P replacing Ru at the coincidence heterointerface of RuAl(110) and the Si-terminated (111) face of 3C-SiC (solute coverage 1 atom per 1.64 nm², 13:20 coincidence cell, 16.1° rotation, SiC strained 0.8% and -1.3%) was studied in r2SCAN (remark: not checked against measurements; an idealized interface, with no sites tried inside the SiC; the host has moments that may be an artifact), where its min E_seg vs. substitutional solute in bulk RuAl (E_seg < 0: segregation favored) equals -0.91 eV.